formula & space group & system & functional & remark & result \\
\hline
P21/c ZrO2 with 6.25% of the cations replaced by Sr, charge-balanced by O vacancies at 3.12% site concentration & - & clamped to the polar phase's (001) plane at -2% biaxial strain, in its own lowest orientation, one quasi-random Zr30Sr2O62 cell & r2SCAN+rVV10 & - & effective coordination number of Sr 5.5; mean bond length of Sr 2.397 Å; effective coordination number of Zr 6.4; mean bond length of Zr 2.118 Å; effective coordination number of O 3.3; mean bond length of O 2.123 Å \\
CoCp2 adsorbed on bare RuAl(110) & - & coverage 1.00 per nm², intact & r2SCAN+rVV10 & partly dissociated, with a bond stretched by over 18%; at best metastable, as a reacted form is lower in r2SCAN+rVV10 & deformation energy of the surface 0.68 eV; deformation energy of the adsorbate 5.89 eV; interaction energy of the deformed adsorbate and surface -8.71 eV; nonlocal dispersion term of the adsorption energy -0.95 eV \\
NH3-mediated water attack that cleaves the Si–C bond of Si(OH)3-CH3 (a molecular model of a low-κ organosilicate) in aqueous solution & - & 3 further explicit waters, etchant at 1 mol/L, associative path & r2SCAN-D4/SMD//B3LYP-D4 & this method missed its lab check; the change with temperature is unreliable & log10 of the Eyring rate per bond in s⁻¹ (80 °C, 1 mol/L of etchant) -11.3 \\
gas-phase dissociation GaMe2(SMe)⁺ → GaMe(SMe)⁺ + CH3 & - & - & ωB97M-V//ωB97X-D3(BJ) & not checked against measurements & dissociation energy at 0 K 1.20 eV \\
4H-silicon carbide & P63mc & substitutional W on the Si site (W_Si), 4H polytype, charge +1, spin 1/2, on the quasi-cubic site of Si, about Cs symmetry, nucleus: Si with 4 C at 1.88 to 1.89 Å, 3.18 Å from the atom with the most spin & HSE & the isotropic part lacks core polarization & principal ²⁹Si hyperfine value (smallest in size) -56.0 MHz; principal ²⁹Si hyperfine value (middle in size) -56.2 MHz; principal ²⁹Si hyperfine value (largest in size) -68.8 MHz \\
homogeneous gas reaction MoO2Cl2 + SiH4 → MoH(O)(SiH3O)Cl2 (addition route) & - & - & ωB97X-D3(BJ) & - & activation entropy at 298 K and 1 bar (from separated reactants, singlet path) -142.3 J/(mol K); zero-point contribution to the activation enthalpy (from separated reactants, singlet path) 7.4 kJ/mol \\
V_N near the Si3N4/GaN interface on the polar faces of GaN & - & 5.5 Å into the amorphous Si3N4 from interface 1, the Ga face, (0001), of GaN against Si3N4, at a site bonded to 3 Si & HSE & one site in one model; includes a wider rearrangement of the stack; the defect moves or rebonds away from this site; not converged with the cell's size; this method missed its lab check & effective correlation energy U (charge 0) -1.39 eV \\
an isolated pair of neutral Y and Ir atoms & - & lowest electronic state found, classical scattering by the repulsive part of the potential, Ir striking Y at rest, by laboratory energy & scalar-relativistic r2SCAN & not checked against measurements & nuclear stopping cross section (at 316 eV) 657 eV Å²; nuclear stopping cross section (at 949 eV) 1340 eV Å²; nuclear stopping cross section (at 3162 eV) 2630 eV Å²; nuclear stopping cross section (at 9486 eV) 4380 eV Å² \\